DFT results

| formula | system | method | remark | log10(equilibrium coverage) of the molecularly adsorbed species at 250 °C, as a fraction of sites and with reactions neglected |
|---|---|---|---|---|
| methylated amorphous SiO2 with 2.8 Si-CH3/nm² and 1.4 OH/nm² (model of SiOCH) | (benzene)(1,3-cyclohexadiene)ruthenium adsorbed, at a gas pressure of 10 Pa, in a 1.45 nm² simulation cell | transition-state theory on HSE06-D3(BJ)//r2SCAN+rVV10 | not checked against measurements; one patch of a glass that a learned potential made; the slab may have a lower form | -6.5 |